DFT results

Al4Sb3As [P-43m], interstitial Pd, chemically ordered alloy by r2SCAN+rVV10 with HSE06 band edges (remark: a lower state may be missing) => zero phonon line (electron capture at charge +1) 1.19 eV
zinc selenide, Bi dopant on a Se site by HSE06 (remark: not checked against measurements) => zero phonon line (hole capture at charge -1) 1.25 eV, relaxation energy (hole capture at charge -1) 0.34 eV, mean phonon energy (hole capture at charge -1) 23 meV, lower bound on the Huang Rhys factor (hole capture at charge -1) 15.0, classical barrier to nonradiative capture (hole capture at charge -1) 0.61 eV, emission peak if radiative (hole capture at charge -1) 0.91 eV
YAG (Y3Al5O12) [Ia-3d], interstitial Au by r2SCAN with HSE06 band edges (remark: a lower state may be missing; an unsure finite-size correction) => zero phonon line (electron capture at charge +3) 4.54 eV, relaxation energy (electron capture at charge +3) 1.84 eV, mean phonon energy (electron capture at charge +3) 62 meV, classical barrier to nonradiative capture (electron capture at charge +3) 0.99 eV, emission width at 300 K (electron capture at charge +3) 0.87 eV
α-arsenic telluride [C2/m], Ti dopant on an As site, 4i Wyckoff site, 6 Te neighbours, mean distance 2.87 Å by r2SCAN+rVV10 with HSE06 band edges (remark: this method missed its lab check on levels) => zero phonon line (hole capture at charge 0) 0.60 eV
3R-molybdenum disulfide [R3m], Sr dopant on a Mo site by HSE06 => zero phonon line (electron capture at charge -1) 0.66 eV, relaxation energy (electron capture at charge -1) 0.05 eV, emission peak if radiative (electron capture at charge -1) 0.60 eV, emission width at 300 K (electron capture at charge -1) 0.13 eV
MgZnSe2 [P-4m2], interstitial Pd, chemically ordered alloy by HSE06 (remark: a lower state may be missing; this method missed its lab check on levels) => zero phonon line (electron capture at charge +1) 2.14 eV, relaxation energy (electron capture at charge +1) 0.89 eV, emission peak if radiative (electron capture at charge +1) 1.25 eV, emission width at 300 K (electron capture at charge +1) 0.51 eV
bixbyite lanthanum oxide, interstitial P by r2SCAN with HSE06 band edges (remark: a lower state may be missing) => zero phonon line (hole capture at charge -1) 2.87 eV, relaxation energy (hole capture at charge -1) 1.46 eV, emission width at 300 K (hole capture at charge -1) 0.69 eV
MgZn7Se8 [F-43m], interstitial Mn, chemically ordered alloy by r2SCAN with HSE06 band edges (remark: a lower state may be missing) => zero phonon line (hole capture at charge +1) 1.82 eV, relaxation energy (hole capture at charge +1) 0.85 eV, mean phonon energy (hole capture at charge +1) 20 meV, lower bound on the Huang Rhys factor (hole capture at charge +1) 43.5, classical barrier to nonradiative capture (hole capture at charge +1) 0.28 eV, emission width at 300 K (hole capture at charge +1) 0.50 eV